At the DFT (PBEsol) level, CsRb$_2$CdF$_5$ (Immm) (-2.25% biaxial strain in the (100) plane) shows a mean atomic volume of 20 Å³ per atom.